First-principles data

PET-MAD-S 1.6+D3(BJ) (machine-learned potential) run on InAlSb₂ (#115), uniaxial [001] strain of +0.8% (remark: without LO-TO splitting) finished: highest Γ-point phonon frequency = 313 1/cm